formula	symmetry	system	theory	remark	result
BH2Br_ads on tungsten (110)	-	-	detailed balance with unit sticking on RPBE//rev-vdW-DF2	the same calculation in rev-vdW-DF2 missed its lab check on binding energies	log10 of the desorption rate constant in s⁻¹ (200 °C) -6.9; log10 of the desorption rate constant in s⁻¹ (300 °C) -2.8; log10 of the desorption rate constant in s⁻¹ (400 °C) 0.2
gaseous WHF	-	name: fluorohydridotungsten	binary-encounter-Bethe (BEB) theory on Hartree-Fock orbitals with an ωB97M-V threshold	not checked against measurements; Hartree-Fock's electronic state may differ from DFT's	electron-impact ionization rate coefficient (Maxwellian electrons, kT = 2 eV) 3.1e-16 m³/s; electron-impact ionization rate coefficient (Maxwellian electrons, kT = 3 eV) 2.1e-15 m³/s; electron-impact ionization rate coefficient (Maxwellian electrons, kT = 5 eV) 1.2e-14 m³/s; electron-impact ionization rate coefficient (Maxwellian electrons, kT = 10 eV) 5.2e-14 m³/s
Co	P63/mmc, no. 194	nitrogen interstitial migration, ferromagnetic, in the slowest direction, along [001]	r²SCAN + harmonic transition-state theory on rescaled RPBE geometries and vibrations	the same calculation in RPBE missed its lab check on diffusivities; this functional tends to overestimate metals' moments	log10 of the diffusivity in m²/s (100 °C) -27.3; log10 of the diffusivity in m²/s (400 °C) -18.1; log10 of the diffusivity in m²/s (800 °C) -13.9; activation energy of diffusion (Arrhenius slope at 400 °C) 1.53 eV; log10 of the diffusion prefactor D0 in m²/s (400 °C) -6.7
amorphous InGaZnO4 with 6.9 OH per nm²	-	reaction O-InCl2* + H2O → O-InCl(OH)* + HCl (co-reactant's ligand exchange; following O-H* + InCl3 → O-InCl2* + HCl; the grafted In is bonded to three O of the surface), 1.16 nm² cell	ωB97M-V//r²SCAN+rVV10	r2SCAN+rVV10 missed its lab check on barriers; a higher saddle may lie on the way; a lower path may exist; no saddle was found; one patch of a glass that a learned potential made	activation barrier (from the adsorbed state) 1.65 eV
Al_5 on unpassivated Si(100) p(2×2) (buckled-dimer reconstruction)	-	lowest-energy isomer identified, without surface reaction	DFT-PBEsol	the same calculation in r2SCAN+rVV10 missed its lab check; the flat form isn't level	binding energy per atom against isolated adatoms (positive if bound) 0.48 eV; energy to detach one atom as an isolated adatom 1.20 eV; energy per atom relative to the bulk metal -0.03 eV; binding energy per atom against free atoms (positive if bound) 3.84 eV; energy to split into adsorbed clusters of 3 and 2 atoms 0.23 eV
free-standing HfO2 slab (parent phase: tetragonal P42/nmc, orientation: (101), cation layers: 5)	-	Miller indices referred to a 3.6 × 3.6 × 5.2 Å cell, under +1.5% biaxial strain, clean surfaces	r²SCAN on r²SCAN+rVV10 geometries	not checked against measurements; it may have no barrier to the lower form; only metastable	surface energy (mean of both faces, relative to the equally strained crystal) 1.37 J/m2; energy relative to the bulk monoclinic (P21/c) phase without strain 548.0 meV per cation; magnitude of the difference between its faces' vacuum levels 0.02 eV
the gas-phase reaction Cr(CO)5(NMe3) → Cr(CO)5 + NMe3	-	-	a collision-limit estimate on CCSD(T)//PBE0-D3(BJ)	not checked against measurements; the program warned about an electronic state	log10 of an upper bound on the high-pressure rate constant in s⁻¹ (200 °C) 3.9; log10 of an upper bound on the high-pressure rate constant in s⁻¹ (300 °C) 6.7; log10 of an upper bound on the high-pressure rate constant in s⁻¹ (400 °C) 8.6
the gas-phase reaction Te(tBu)2 + HF → Te(tBu)F + isobutane	-	-	ωB97M(2)//PBE0-D3(BJ)	not checked against measurements	reaction enthalpy at 298 K 1.1 kJ/mol
Si32P4O74 model of phosphosilicate glass with one phosphorus atom per eight silicon atoms	-	reaction Si-O + NH3 → Si-NH2 + H-O of one molecule with one Si-O bond, attack on Si bonded to 4 O, cleaving one typical 1.61 Å bond to O that bridges 2 Si at 156°	r²SCAN on r²SCAN+rVV10 geometries	barely checked against measurements; the glass is a bond-switching model; probably about 0.2 eV too low, to judge by coupled cluster on molecules; the attacked bond doesn't fully break; a higher saddle may lie on the way	transition-state energy (relative to the free gas and the empty glass) 2.34 eV; activation barrier (from the molecule's lowest state beside the bond) 2.29 eV
gas-phase dissociative electron attachment e⁻ + HfCl3(OEt) → HfCl2(OEt) + Cl⁻	-	-	r²SCAN-D4//ωB97X-D3(BJ)	not checked against measurements	thermochemical threshold energy at 0 K 1.72 eV
gas-phase dissociation BMe3(AsH3) → BMe3 + AsH3	-	-	r²SCAN-D4//ωB97X-D3(BJ)	not checked against measurements	bond dissociation energy at 0 K 0.05 eV
MoO(CH3)* fragmentation step giving MoO* + CH3* on an Mo(110) slab	-	-	RPBE//rev-vdW-DF2	-	activation barrier from the adsorbed reactant 0.48 eV